Simulation summary

| formula | symmetry | system | functional | remark | result | lab value |
|---|---|---|---|---|---|---|
| SrSb2 | P21/m | La_Sr, 1 in 8 | GGA-PBEsol | - | substitution energy -0.5 eV | - |
| GaAlPAs | P3m1 | - | r²SCAN | - | calculated widest gap near the Fermi level 1.551 eV; calculated gap between filled and empty levels 1.551 eV | - |
| Nb4InC2P | P-6m2 | (11-20) surface, 6.4 Å film | r2SCAN+SOC | - | density of states within about 0.2 eV of the Fermi level 0.588 states/eV per atom | - |
| SrTe3 | P-421m | - | WC | - | formation energy -0.8 eV/atom | - |
| Ga4AlAs5 | Cm | As_Ga^0 (site 4 of 4), 30-atom cell | r²SCAN | - | calculated widest gap near the Fermi level 0.622 eV; calculated gap between filled and empty levels 0.622 eV | Al0.2Ga0.8As (alloy, F-43m): band gap = 1.76 eV (film, low temperature, -400 mV bias, photocurrent onset) |
| GdCuOSe | P4/nmm | (100) surface, 3.9 Å film | HISS | - | largest spin moment on one atom 6.896 μB | - |
| PrSF | P4/nmm | O substituting for F, 12.5% O | HSE | doubtful | net spin moment of the cell 15.75 μB; largest spin moment on one atom 1.900 μB | - |
| CoPTe | Pmn21 | (100) surface, 3.6 Å film | GGA-PBEsol | - | surface energy 1.0 J/m2 | - |
| Rh5Zn | P4/mmm | - | r²SCAN | - | formation energy -0.1 eV/atom | - |
| Co3Ni | Pmmn | (100) surface, 7.9 Å film | HSE12s | - | work function 4.6 eV | - |
| Rb2KAt3 | P-3m1 | (11-20) surface, 5.2 Å film | GGA-PBEsol | - | ionization potential 5.3 eV | - |
| OsGa2 | Fddd | v_Ga^0, 36-atom cell, Ga-rich | PET-OMAD-S (machine-learned potential) | - | formation energy 1.5 eV | - |
| Sc2Hf2Zr | R-3m | Hf_i^0, 35-atom cell, from the pure elements | PET-MAD-S 1.6 (machine-learned potential) | doubtful: a label or description may not fit the structure that was computed | formation energy 2.8 eV | - |
| V2W5 | C2/m | (001) surface, 6.9 Å film | HSE | - | work function 3.9 eV | - |
| Sc4Cu2GaAl | R-3m | v_Al^0, 32-atom cell, from the pure elements | r²SCAN | - | formation energy 2.0 eV | - |
| Co2ZrSi2 | I4/mmm | In_Co, 10% In | LDA | - | density of states within about 0.4 eV of the Fermi level 0.603 states/eV per atom | - |